Computed values

Within DFT-r2SCAN, the Zr-Ir compound ZrIr₇ (Fm-3m) ([110] axis strained uniaxially by +2%) is found to have a density of 19.85 g/cm³, a mean distance to the nearest neighbour of 2.755 Å, a shortest distance from Zr to its first shell of neighbours of 2.755 Å, a longest distance from Zr to its first shell of neighbours of 2.816 Å and a mean transverse strain of -0.474 %.